A Ga atom (bonded to 4 O; 3.02 Å from the defect) at interstitial H (charge +1; as a hydroxyl; nearest metals Zn at 2.5 Å, In at 2.8 Å, In at 2.8 Å, Ga at 3.0 Å and In at 3.1 Å) in amorphous InGaZnO4 (cooled at 270 K/ps) was studied in LAK on r2SCAN geometries (remark: such values missed their lab check; a learned potential made the glass), where its C_Q(⁷¹Ga) equals -14.1 MHz.